DFT results

When hole carriers in MgSrBaSb$_2$ in #36 is calculated with HSE06+SOC, the thermoelectric power at 300 K and a carrier density of 1e+18 cm⁻³ is 378 μV/K, the thermoelectric power at 300 K and a carrier density of 1e+19 cm⁻³ is 192 μV/K, the thermoelectric power at 300 K and a carrier density of 1e+20 cm⁻³ is 81 μV/K and the thermoelectric power at 300 K and a carrier density of 1e+21 cm⁻³ is 24 μV/K.
When hole carriers in RuSi$_2$ in #64 is calculated with r²SCAN+SOC (remark: The undoped crystal's own electrons and holes change the coefficient by 10 μV/K or more up to 10¹⁸ per cm³ at 900 K, and the second set's often at heavier doping and lower temperature too. Those values hang on the gap, and on giving electrons and holes the same relaxation time. HSE06 gives these bands a gap of 1.13 eV), the thermoelectric power at 300 K and a carrier density of 1e+18 cm⁻³ is 281 μV/K, the thermoelectric power at 300 K and a carrier density of 1e+19 cm⁻³ is 112 μV/K and the thermoelectric power at 300 K and a carrier density of 1e+20 cm⁻³ is 44 μV/K.
When holes in Ba2YGeS5 in Cmc21 is calculated with r²SCAN+SOC (remark: The undoped crystal's own electrons and holes change the coefficient by 10 μV/K or more up to 10²¹ per cm³ at 300 K, up to 10²¹ at 600 K and up to 10²¹ at 900 K, and the second set's often at heavier doping and lower temperature too. Those values, of which some even have their sign reversed, hang on the overlap, and on giving electrons and holes the same relaxation time. r2SCAN can close a real gap. HSE06 gives these bands no gap), the thermoelectric power at 300 K and a carrier density of 1e+18 cm⁻³ is 2 μV/K, the thermoelectric power at 300 K and a carrier density of 1e+19 cm⁻³ is 2 μV/K, the thermoelectric power at 300 K and a carrier density of 1e+20 cm⁻³ is -1 μV/K and the thermoelectric power at 300 K and a carrier density of 1e+21 cm⁻³ is -3 μV/K.
We ran r²SCAN+SOC on hole carriers in Ga$_2$MgSiN$_4$ in #121 and found that its thermoelectric power at 300 K and a carrier density of 1e+18 cm⁻³ is 588 μV/K, its thermoelectric power at 300 K and a carrier density of 1e+19 cm⁻³ is 392 μV/K, its thermoelectric power at 300 K and a carrier density of 1e+20 cm⁻³ is 214 μV/K and its thermoelectric power at 300 K and a carrier density of 1e+21 cm⁻³ is 129 μV/K.
We ran HSE06+SOC on hole carriers in Sn$_2$BiYO$_7$ in #74 and found that its thermoelectric power at 300 K and a carrier density of 1e+18 cm⁻³ is 533 μV/K, its thermoelectric power at 300 K and a carrier density of 1e+19 cm⁻³ is 336 μV/K, its thermoelectric power at 300 K and a carrier density of 1e+20 cm⁻³ is 155 μV/K and its thermoelectric power at 300 K and a carrier density of 1e+21 cm⁻³ is 50 μV/K.
When electrons in the conduction band of InBaAsO in #26 is calculated with r²SCAN+SOC (remark: The undoped crystal's own electrons and holes change the coefficient by 10 μV/K or more up to 10¹⁸ per cm³ at 900 K, and the second set's often at heavier doping and lower temperature too. Those values hang on the gap, and on giving electrons and holes the same relaxation time. r2SCAN usually makes a gap too narrow. HSE06 gives these bands a gap of 1.08 eV), the thermoelectric power at 300 K and a carrier density of 1e+18 cm⁻³ is -349 μV/K, the thermoelectric power at 300 K and a carrier density of 1e+19 cm⁻³ is -166 μV/K and the thermoelectric power at 300 K and a carrier density of 1e+20 cm⁻³ is -50 μV/K.
When electrons in CaSn(BO3)2 in R-3 is calculated with HSE06+SOC, the thermoelectric power at 300 K and a carrier density of 1e+18 cm⁻³ is -452 μV/K, the thermoelectric power at 300 K and a carrier density of 1e+19 cm⁻³ is -258 μV/K, the thermoelectric power at 300 K and a carrier density of 1e+20 cm⁻³ is -97 μV/K and the thermoelectric power at 300 K and a carrier density of 1e+21 cm⁻³ is -30 μV/K.
We ran r²SCAN+SOC on hole carriers in MoYN$_3$ in #11 and found that its thermoelectric power at 300 K and a carrier density of 1e+18 cm⁻³ is 611 μV/K, its thermoelectric power at 300 K and a carrier density of 1e+19 cm⁻³ is 414 μV/K, its thermoelectric power at 300 K and a carrier density of 1e+20 cm⁻³ is 228 μV/K and its thermoelectric power at 300 K and a carrier density of 1e+21 cm⁻³ is 94 μV/K.
We ran HSE06+SOC on electrons in the conduction band of AlInMgF$_6$ in #149 and found that its thermoelectric power at 300 K and a carrier density of 1e+18 cm⁻³ is -583 μV/K, its thermoelectric power at 300 K and a carrier density of 1e+19 cm⁻³ is -385 μV/K, its thermoelectric power at 300 K and a carrier density of 1e+20 cm⁻³ is -197 μV/K and its thermoelectric power at 300 K and a carrier density of 1e+21 cm⁻³ is -61 μV/K.
When hole carriers in ZnCdGe$_2$P$_4$ in #82 is calculated with HSE06+SOC, the thermoelectric power at 300 K and a carrier density of 1e+18 cm⁻³ is 495 μV/K, the thermoelectric power at 300 K and a carrier density of 1e+19 cm⁻³ is 306 μV/K, the thermoelectric power at 300 K and a carrier density of 1e+20 cm⁻³ is 148 μV/K and the thermoelectric power at 300 K and a carrier density of 1e+21 cm⁻³ is 48 μV/K.
When electrons in β-MoSi2 in P6222 is calculated with HSE06+SOC, the thermoelectric power at 300 K and a carrier density of 1e+18 cm⁻³ is -481 μV/K, the thermoelectric power at 300 K and a carrier density of 1e+19 cm⁻³ is -286 μV/K, the thermoelectric power at 300 K and a carrier density of 1e+20 cm⁻³ is -114 μV/K and the thermoelectric power at 300 K and a carrier density of 1e+21 cm⁻³ is -33 μV/K.
When hole carriers in Ti$_2$HfBa$_3$O$_9$ in #164 is calculated with HSE06+SOC, the thermoelectric power at 300 K and a carrier density of 1e+18 cm⁻³ is 740 μV/K, the thermoelectric power at 300 K and a carrier density of 1e+19 cm⁻³ is 541 μV/K, the thermoelectric power at 300 K and a carrier density of 1e+20 cm⁻³ is 345 μV/K and the thermoelectric power at 300 K and a carrier density of 1e+21 cm⁻³ is 161 μV/K.